First-principles data

Within r2SCAN+rVV10, the (12-32) surface of NF3 (space group R3m) is found to have a surface energy σ of 0.07 J/m2. the rhombohedral FeMnMo$_{6}$V$_{2}$ (10$\bar{1}$4) surface (space group R3m) was studied in r2SCAN meta-GGA, where its surface energy σ equals 2.99 J/m2. Within r2SCAN meta-GGA, the monoclinic AgCd$_{2}$InSb$_{4}$ (102) surface (space group Pc) is found to have a surface energy σ of 0.42 J/m2. Within r2SCAN meta-GGA, the orthorhombic AgBi$_{2}$NaPdTi (011) surface (space group I2$_{1}$2$_{1}$2$_{1}$) is found to have a surface energy σ of 0.70 J/m2. Within r2SCAN meta-GGA, the cubic Al$_{2}$BeS$_{4}$ (111) surface (space group Fd$\bar{3}$m) (remark: may be polar) is found to have a surface energy σ of 1.24 J/m2. the tetragonal BePt$_{6}$RhSiTi (118) surface (space group I4mm) was studied in r2SCAN meta-GGA, where its surface energy σ equals 2.06 J/m2. Within r2SCAN meta-GGA, the tetragonal Cd$_{2}$Mg$_{6}$S$_{7}$Se (001) surface (space group P$\bar{4}$m2) (remark: may be polar) is found to have a surface energy σ of 1.67 J/m2. The (110) surface of Al4Zr3O12 (space group P4/nbm) was studied in r2SCAN meta-GGA, where its surface energy σ equals 1.50 J/m2. Within DFT (PBEsol), the triclinic BiF$_{16}$La$_{2}$Rb$_{4}$Sb (001) surface (space group P1) is found to have a surface energy σ of 0.37 J/m2. the trigonal AsGa$_{5}$KP$_{5}$Sn (11$\bar{2}$0) surface (space group P3m1) was studied in r2SCAN meta-GGA, where its surface energy σ equals 0.82 J/m2. the orthorhombic LaSc$_{2}$Te$_{4}$ (023) surface (space group Cmcm) was studied in r2SCAN+rVV10, where its surface energy σ equals 0.62 J/m2. The (001) surface of NaFeS2 (space group Pna21) was studied in r2SCAN meta-GGA (remark: may be polar), where its surface energy σ equals 0.66 J/m2.